HISS run on NaZr2AsTe2 [R-3m] finished: volume = 24.9 Å³ per atom
GGA-PBEsol run on K2Li2TiS4 [C222] finished: volume = 23.4 Å³ per atom
PET-OMAD-S (machine-learned potential) run on NbV2Ga3 [C2/m] finished: lowest optical phonon at the zone centre (negative if imaginary) = 144.9 cm⁻¹
PET-OMat-S (machine-learned potential) run on Ca2PtAu3 [R-3m] finished: volume = 20.9 Å³ per atom